DFT results

HSE06 hybrid DFT gives a (0 1 0)-oriented surface of orthorhombic Na2MgCl4 [Pbam] (Cl-terminated, with Na beneath, from the bulk band edges) an electron affinity of 1.4 eV.

HSE06 hybrid DFT predicts that a (1 0 1)-oriented surface of keatite SiO2 (SiO-terminated, with O beneath, from the bulk band edges) has an electron affinity of 2.1 eV. In the lab, SiO2 (amorphous) shows an electron affinity of 0.9 eV (298 K).

HSE06 hybrid DFT predicts that a (1 1 0)-oriented surface of monoclinic AgBi3O6 [P2/m] (O-terminated, with O and O beneath, from the bulk band edges) has an electron affinity of 4.8 eV.

r2SCAN meta-GGA predicts that the (10-11) surface of Li2B10H10 [P6422] (ending in H (out of BH4) over half a plane of H, B, LiH, BH3 (out of BH4) and B, from the bulk band edges) has an electron affinity of 1.6 eV.